DFT-r2SCAN predicts that the (21-30) surface plane of Fe3Hf2Si (space group P6_3/mmc) has a work function of 4.0 eV.

DFT-r2SCAN gives the (10-13) surface plane of AlLaSi2 (space group P-3m1) a work function of 3.9 eV.